Calculated properties

ordered Mg<sub>0.2</sub>Hg<sub>0.8</sub>S<sub>0.2</sub>Te<sub>0.8</sub> in Imm2, orthorhombic; HISS; volume 32.1 Å³ per atom
SrCaNI in P6<sub>3</sub>mc, hexagonal; PET-OMAD-S (machine-learned potential); volume 23.9 Å³ per atom
LiIn<sub>2</sub>SbTe<sub>2</sub> in I-4m2, tetragonal; rev-vdW-DF2; volume 34.4 Å³ per atom
Si<sub>4</sub>C<sub>3</sub>Ge in I-42m, tetragonal, uniaxial strain ε = +0.5% along [110]; vdW-DF3-opt2; volume 12.7 Å³ per atom
GeSi3C4 in P-4m2, +3% uniaxial strain along [001]; GFN1-xTB (tight binding); volume 11.7 Å³ per atom
YCuOSe in P4/nmm, tetragonal; r2SCAN+rVV10; volume 16.1 Å³ per atom
magnesium nickel nitride (Mg<sub>2</sub>NiN<sub>2</sub>) in Fmmm, orthorhombic; SevenNet-l3i5 (machine-learned potential); volume 11.6 Å³ per atom
AuCuInGaTe<sub>4</sub> in I-4, tetragonal; HISS+SOC; volume 29.8 Å³ per atom